Calculated properties

Formula	Functional	Remark	Energy relative to the R3m phase [meV per atom]
3C-SiC	r2SCAN meta-GGA	doubtful: it includes the strain energy of another functional's geometry	-0.04